Calculated properties

| compound | symmetry | case | method | median mean free path of heat-carrying phonons [nm] | median group velocity vg of the heat carriers [km/s] | median lifetime of heat-carrying phonons [ps] |
|---|---|---|---|---|---|---|
| monoclinic SrCu(TeO₃)₂ | #15 | for T = 300 K | r2SCAN | 14 | 2.0 | 7.1 |
| trigonal AgZnCrF₆ | #163 | for T = 300 K | r2SCAN+U | 6.2 | 1.8 | 3.5 |
| hexagonal Sc₃AsTe₃ | #176 | for T = 300 K | r2SCAN+rVV10 | 39 | 2.0 | 20 |
| KSbO2 | C2/c | at 300 K | r2SCAN | 16 | 2.3 | 7.1 |